Calculated properties

Within GGA-PBE, Ag₁₁CuSn₄ (Pmm2) ((001)-plane biaxial strain: -1.2%) is found to have a direction-averaged in-plane stress σip (positive for tension) of -1.448 GPa.
Within rigid-ion Morse (force field), perovskite BaSnO₃ ((110)-plane biaxial strain: -2.4%) is found to have an E_strained − E_unstrained of 16.65 meV atom⁻¹ and a direction-averaged in-plane stress σip (positive for tension) of -8.214 GPa.